Calculations on rhombohedral Cu₃Sr (space group R3̄m) with mBEEF yield an enthalpy of formation of -0.11 eV per atom.

With PET-MAD-S 1.6 (machine-learned potential), we obtain for CdSe (space group P42/mnm) an enthalpy of formation of -0.72 eV per atom. Experiment gives CdSe (α, P63mc) a formation enthalpy of -142.6 kJ/mol, or -0.739 eV/atom (298.15 K, Knudsen/torsion effusion).

With GGA-PBEsol, we obtain for rhombohedral Co₂CuNi (space group R3m) an enthalpy of formation of 0.03 eV per atom.

Calculations on CsK2Au2 (space group Cmc21) with HSE (remark: doubtful: it includes the strain energy of another functional's geometry) yield an enthalpy of formation of -0.18 eV per atom.

With MACE-MPA-0 (machine-learned potential), we obtain for hexagonal NiPdSi (space group P6̄2m) an enthalpy of formation of -0.51 eV per atom.

With GGA-PBEsol, we obtain for monoclinic C₅HfTa₂TiV (space group Pm) an enthalpy of formation of -0.74 eV per atom.

With PET-OMAD-S+D3(BJ) (machine-learned potential), we obtain for Bi4Se7S (space group Cm) an enthalpy of formation of -0.33 eV per atom.

Calculations on tetragonal ordered Ba₀.₅Sr₀.₅Ga₃Al₀.₇₅In₀.₂₅ (space group I4mm) with r²SCAN yield an enthalpy of formation of -0.44 eV per atom.